DFT results

Q: What does B3LYP-D4/C-PCM give for the first intermediate in the aqueous cleavage of the Si-Si bond of SiH(SiH3)2-SiH3 (a cluster model of silicon) by F⁻ (3 further explicit waters, etchant at 1 mol/L, associative path; at this point: adduct)?
A: The Si–Si(leaving group) distance is 2.342 Å, the new Si–F bond length is 1.885 Å and the new bond–leaving group bond angle is 93 deg.